[DFT-PBEsol] monoclinic Ag6AsPS8 in Pm: hole mass (harmonic mean over directions) = 0.823 m_e, energy of mixing from Ag3PS4 and Ag3AsS4 in the Pmn21 structure = 1.183 meV/atom
[r2SCAN+D3(BJ)] tetragonal Hg2SeS in P-4m2: volume = 27.4 Å³/atom